{"formula": "tungsten sulfoselenide (WSeS)", "sg": "C2/m, monoclinic", "case": "isolated sheet, 1 ML", "xc": "LDA", "remark": "doubtful: it includes the strain energy of another functional's geometry", "E_f [eV/atom]": -0.77}
{"formula": "D024 HfPd3", "sg": "P63/mmc", "case": "(0001) surface, 7.0 Å film", "xc": "GGA-PBE", "surface energy per unit area [J m-2]": 1.60}
{"formula": "MgZn₂As₂P₄", "sg": "P4̄2m, tetragonal", "case": "neutral magnesium vacancy (VMg), simulation box of 36 atoms", "xc": "LDA", "electronic DOS in a window of about ±0.4 eV centered on the Fermi energy [states/eV per atom]": 0.289}
{"formula": "NaLiS₂", "sg": "C2/m, monoclinic", "case": "(010) facet, 6.9-Å-thick slab", "xc": "HSE06@PBE", "calculated energy gap [eV]": 2.01}
{"formula": "NiAg₂Al₅", "sg": "Pmm2, orthorhombic", "case": "(110) facet, 7.0-Å-thick slab", "xc": "GGA-PBEsol", "average nearest-neighbor distance [angstrom]": 2.579, "slab thickness between the outermost nuclei [angstrom]": 4.943, "shortest interatomic distance d_min [angstrom]": 2.393}
{"formula": "NaLiTaNbO6", "sg": "R3", "xc": "SevenNet-l3i5 (machine-learned potential)", "atomic volume [A^3/atom]": 11.9}
{"formula": "LiGaSe2", "sg": "I-42d", "case": "(110) surface, 6.2 Å film", "xc": "GGA-PBEsol", "surface energy per unit area [J m-2]": 0.47}
{"formula": "MnPdGe", "sg": "P-62m", "case": "(10-10) surface, 16.0 Å film", "xc": "LDA", "electronic DOS in a window of about ±0.2 eV centered on the Fermi energy [states/eV per atom]": 0.437, "degree of spin polarisation around E_F [%]": -30.72, "largest local magnetic moment (spin contribution) [μB]": 3.239}